Computed values

VSn3S4Se4 (P2/m) by rVV10 → density of states within about 0.4 eV of the Fermi level 0.416 states/eV per atom, spin polarisation near the Fermi level 32.21 %, largest spin moment on one atom 0.736 μB
BaScTe3 (C2/m) by DFT (r2SCAN) (remark: doubtful: it relaxed to a cell whose proportions differ from the given one's by over 8%) → energy of formation -1.47 eV/atom